B3Ir3Sc (P63/m, hexagonal) | r2SCAN | plasma frequency: 4.08 eV | rms Fermi velocity: 4.80 ×10⁵ m/s | resistivity times mean free path: 14.9 ×10⁻¹⁶ Ω m² | lowest plasma frequency: 2.04 eV | highest plasma frequency: 6.44 eV | resistivity times mean free path along best axis: 6.10 ×10⁻¹⁶ Ω m²